{"compound": "SnGe2C3Si2", "space_group": "#1", "system": "(001) biaxial strain, ε = -2.4%", "method": "DFT-r2SCAN", "computed minimum direct band gap [eV]": 0.300}
{"compound": "ordered Al0.5Ga0.5S", "space_group": "#8", "method": "SevenNet-l3i5+D3(BJ) (machine-learned potential)", "lowest optical-branch frequency at the BZ center (negative for an imaginary mode) [cm⁻¹]": 68.33}
{"compound": "Tl6WO12", "space_group": "#148", "method": "DFT-PBEsol", "computed bandgap energy [eV]": 0.2}
{"compound": "MoPtAu", "space_group": "Cmmm", "method": "BEEF-vdW", "atomic volume [Å³/atom]": 17}
{"compound": "Fe3InSn2", "space_group": "P6/mmm", "method": "WC", "remark": "not the ground state", "ΔHf [eV per atom]": 0.0}
{"compound": "Cu3SbTe4", "space_group": "#12", "method": "WC", "average DOS within approximately ±0.2 eV of the Fermi level [states/eV per atom]": 0.407}
{"compound": "RuNiCu", "space_group": "#44", "system": "uniaxial [010] strain of +0.8%", "method": "DFT-r2SCAN", "lattice constant a [Å]": 2.522, "length of lattice vector b [Å]": 3.666, "lattice constant c [Å]": 7.769, "theoretical density [g cm⁻³]": 10.32, "average nearest-neighbour interatomic distance [Å]": 2.522, "minimum first-shell distance around Cu [Å]": 2.522}
{"compound": "Pb2V3O8", "space_group": "C2/m", "system": "on the lattice of Pb2Ti3O8", "method": "DFT-HSE06", "computed bandgap energy [eV]": 2.2}
{"compound": "Mg2ZrTiN4", "space_group": "#10", "method": "MS-PBEl", "mh* (harmonic average over directions) [mₑ]": 0.456}
{"compound": "Pb2CdSn2S5", "space_group": "#160", "method": "DFT-PBEsol", "ΔHf [eV per atom]": -0.5}
{"compound": "TaCoNiAl5", "space_group": "#25", "method": "DFT-r2SCAN", "atomic volume [Å³/atom]": 14}
{"compound": "MgPb3S2SeTe", "space_group": "#107", "system": "uniaxial [110] strain of +0.8%", "method": "CHGNet 0.3.0 (machine-learned potential)", "atomic volume [Å³/atom]": 29}